DFT results

formula & system & theory & remark & unrelaxed removal energy of neutral F (all atoms fixed) [eV] \\
\hline
initially bare amorphous HfO2, then with 0.8 HF per nm² added & recoil ejection of F from the surface, kick along the outward normal to the F atom, which has 1 F-Hf bond to the surface and lies 0.21 Å below the highest atom, 1.19 nm² cell at 0 K & r²SCAN+rVV10 on r²SCAN geometries & not checked against measurements; a learned potential made the glass & 7.25 \\